First-principles data

Calculations on cubic Na₃SbTe₃ (P2₁3, no. 198) with r2SCAN meta-GGA yield a total magnetic moment per atom of 0.0 Bohr magnetons per atom.